harmonic transition-state theory on optB88-vdW//rev-vdW-DF2 gives the reaction Ru(dmbd)* → Ru(CH3C(CH2)C(CH2)CH2)* + H* on Ru/Si-terminated CsCl-type RuSi(110) (dmbd: 2,3-dimethylbutadiene) (remark: the same calculation in rev-vdW-DF2 missed its lab check on barriers; the barrier may be too low, as DFT didn't follow the whole path) a 200 °C forward rate constant, log10(k/s⁻¹) of 1.7, a 300 °C forward rate constant, log10(k/s⁻¹) of 3.6, a 400 °C forward rate constant, log10(k/s⁻¹) of 5.0 and a log10 of the site-normalized backward rate constant in s⁻¹ at unit coverages, 300 °C of 7.9. CCSD(T)//PBE0-D3(BJ) predicts that the gas-phase reaction GeCl4 + NH3 → GeCl3(NH2) + HCl (remark: not checked against measurements) has a 298 K reaction enthalpy of 33.1 kJ/mol.